DFT results

Within r2SCAN on HSE06 geometries, a vacancy on the La sublattice adjacent to a Hf-for-La substitution in A-La2O3 (charge -3, spin 1/2, about C1 symmetry, nucleus: La with 7 O at 2.39 to 2.74 Å, 3.88 Å from the atom with the most spin) (remark: not fully relaxed; probably depends on the cell's size; the isotropic part lacks core polarization) is found to have an isotropic ¹³⁹La hyperfine coupling a of 10.1 MHz and an axial ¹³⁹La hyperfine coupling b (A∥ = a + 2b) of 7.33 MHz.